First-principles data

Pb2ZnSn2Te5 (space group P4mm) / r2SCAN meta-GGA (remark: doubtful) / density of states within about 0.2 eV of the Fermi energy: 0.250 states/eV per atom
Hf2V3N5 (space group R-3m), under biaxial strain of +1.6% in the (0001) plane, other dimensions fixed / LAK / density of states within about 0.2 eV of the Fermi energy: 0.696 states/eV per atom
Fe2CoNi (space group Pmmm), +2% (001) biaxial strain / DFT (PBEsol) / density of states within about 0.2 eV of the Fermi energy: 1.340 states/eV per atom / mean Fermi velocity ⟨vF⟩: 2.483 10⁵ m/s / spin polarisation in the vicinity of the Fermi level: 8.45 % / highest spin magnetic moment among all atomic sites: 2.180 Bohr magnetons
SrGa2 (space group P6/mmm) / rSCAN / density of states within about 0.2 eV of the Fermi energy: 0.393 states/eV per atom / mean Fermi velocity ⟨vF⟩: 5.993 10⁵ m/s
L12 LuGa3 / DFT (PBEsol) / density of states within about 0.2 eV of the Fermi energy: 0.390 states/eV per atom
PtGe3Se2Te2 (space group C2/m) / DFT (PBE) / density of states within about 0.2 eV of the Fermi energy: 0.433 states/eV per atom
TiHfCSi (space group R3m), P = 6 GPa / DFT-LDA / density of states within about 0.2 eV of the Fermi energy: 0.379 states/eV per atom / mean Fermi velocity ⟨vF⟩: 4.975 10⁵ m/s
Au4WO4 (space group I4/mmm) / r2SCAN meta-GGA / density of states within about 0.2 eV of the Fermi energy: 0.443 states/eV per atom
WSiC2 (space group Pmn21), +2.25% (010) biaxial strain / WC / density of states within about 0.2 eV of the Fermi energy: 0.454 states/eV per atom
CSi3 (space group P-3m1) / SCAN / density of states within about 0.2 eV of the Fermi energy: 0.146 states/eV per atom
CoNi3GeSi3 (space group Pm), +2% biaxial strain in the (001) plane, other dimensions held / DFT (PBE) (remark: doubtful: the average over energy may be far from the value at the Fermi level itself, and can even change the other way) / density of states within about 0.2 eV of the Fermi energy: 0.302 states/eV per atom
La2TiBiO6 (space group P4/mmm) / DFT (PBE) (remark: doubtful) / density of states within about 0.2 eV of the Fermi energy: 0.537 states/eV per atom
Mn3Fe5 (space group Cmm2), +2.25% shear strain between [100] and [001] / DFT (PBEsol) / density of states within about 0.2 eV of the Fermi energy: 1.200 states/eV per atom / spin polarisation in the vicinity of the Fermi level: 44.96 % / highest spin magnetic moment among all atomic sites: 2.287 Bohr magnetons / elastic strain energy: 2.506 meV atom⁻¹ / stress in shear: 3.320 GPa
CoPdSi2 (space group P21), +1% (001) biaxial strain / DFT (PBEsol) / density of states within about 0.2 eV of the Fermi energy: 0.450 states/eV per atom
CoAg2Cu (space group R3m), under uniaxial strain of -2% in the [0001] direction / DFT (PBE) / density of states within about 0.2 eV of the Fermi energy: 0.723 states/eV per atom / mean Fermi velocity ⟨vF⟩: 4.074 10⁵ m/s / spin polarisation in the vicinity of the Fermi level: -58.89 % / highest spin magnetic moment among all atomic sites: 1.742 Bohr magnetons / elastic strain energy: 2.931 meV atom⁻¹ / uniaxial stress (tension positive): -3.112 GPa
Pt4SiGe3 (space group Pm), -2.4% biaxial strain in the (001) plane / DFT (PBE) / density of states within about 0.2 eV of the Fermi energy: 0.476 states/eV per atom / elastic strain energy: 8.147 meV atom⁻¹ / average of the two in-plane principal stresses (tension taken as positive): -2.724 GPa